Compound & Case & Functional & Remark & Bond dissociation energy at 0 K [eV] \\
\hline
vapor-phase elimination of atomic F from ZrOF₂ to give ZrOF & - & PBE0-D3(BJ)//ωB97X-D3(BJ) & not checked against measurements & 6.35 \\
gas-phase dissociation SiH2(nPr) → SiH2 + nPr & - & CCSD(T)//ωB97X-D3(BJ) & not checked against measurements & 2.60 \\
gas-phase dissociation TiCpMe2 → TiMe2 + Cp & - & r2SCAN-D4//ωB97X-D3(BJ) & not checked against measurements & 3.99 \\
dissociation of gaseous ZrCl(NH₂) into ZrCl and NH₂ & - & CCSD(T)//ωB97X-D3(BJ) & not checked against measurements; a ground state's spin is unsure & 4.59 \\
vapor-phase elimination of atomic O from WOS to give WS & - & B2GP-PLYP-D3(BJ)//ωB97X-D3(BJ) & not checked against measurements; a ground state's spin is unsure; spin-contaminated & 7.22 \\
the gas-phase dissociation GaMe3(SMe2) → GaMe2(SMe2) + CH3 & - & r2SCAN-D4//ωB97X-D3(BJ) & not checked against measurements & 2.98 \\
gas-phase dissociation WO2(OiPr)2 → WO2(OiPr) + OiPr & - & r2SCAN-D4//ωB97X-D3(BJ) & not checked against measurements & 4.71 \\
gas-phase dissociation SnCl2(OtBu) → SnCl(OtBu) + Cl & - & r2SCAN-D4//ωB97X-D3(BJ) & not checked against measurements & 2.06 \\
the gas-phase dissociation SiMe(OMe) → Si(OMe) + CH3 & - & B2GP-PLYP-D3(BJ)//ωB97X-D3(BJ) & not checked against measurements & 3.07 \\
gas-phase dissociation AlCpCl2 → AlCl2 + Cp & - & r2SCAN-D4//ωB97X-D3(BJ) & not checked against measurements & 3.24 \\
vapor-phase elimination of atomic F from ZrOF to give ZrO & - & CCSD(T)//ωB97X-D3(BJ) & not checked against measurements; a ground state's spin is unsure & 6.25 \\
gas-phase dissociation Co(MeCp)(CO) → Co(CO) + MeCp & - & r2SCAN-D4//ωB97X-D3(BJ) & not checked against measurements & 3.79 \\
the gas-phase dissociation Mg(O2CH) → Mg + O2CH & - & ωB97M-V//ωB97X-D3(BJ) & not checked against measurements & 3.53 \\
gas-phase dissociation WOCl4(PMe3) → WOCl4 + PMe3 & - & r2SCAN-D4//ωB97X-D3(BJ) & not checked against measurements & 1.03 \\
vapor-phase elimination of atomic O from WOBr₄ to give WBr₄ & - & CCSD(T)//ωB97X-D3(BJ) & not checked against measurements; some of this molecule's thresholds have a large triples correction & 5.97 \\
gas-phase dissociation Li(Me-amd) → Li + Me-amd & Me-amd: N,N'-dimethylacetamidinato & ωB97M-V//ωB97X-D3(BJ) & not checked against measurements & 3.80 \\
vapor-phase elimination of atomic Cl from TiCl₂(NH₂) to give TiCl(NH₂) & - & r2SCAN-D4//ωB97X-D3(BJ) & not checked against measurements & 4.97 \\
gas-phase dissociation ZrCl3(OiPr) → ZrCl2(OiPr) + Cl & - & r2SCAN-D4//ωB97X-D3(BJ) & not checked against measurements & 5.04 \\
gas-phase dissociation TaCl2(OMe) → TaCl2 + OCH3 & - & PBE0-D3(BJ)//ωB97X-D3(BJ) & not checked against measurements; a ground state's spin is unsure & 4.82 \\
vapor-phase elimination of atomic F from InF₃(CO) to give InF₂(CO) & - & PBE0-D3(BJ)//ωB97X-D3(BJ) & not checked against measurements & 4.43 \\
gas-phase dissociation ZnEt(vinyl) → ZnEt + C2H3 & - & B2GP-PLYP-D3(BJ)//ωB97X-D3(BJ) & not checked against measurements & 3.37 \\
vapor-phase elimination of atomic Cl from NiFCl to give NiF & - & r2SCAN-D4//ωB97X-D3(BJ) & not checked against measurements; an electronic state is unsure & 4.52 \\
the gas-phase dissociation Rh(OH)3 → Rh(OH)2 + OH & - & PBE0-D3(BJ)//ωB97X-D3(BJ) & not checked against measurements & 2.64 \\
the gas-phase dissociation Sb(OMe)2 → Sb(OMe) + OCH3 & - & CCSD(T)//ωB97X-D3(BJ) & not checked against measurements & 2.90 \\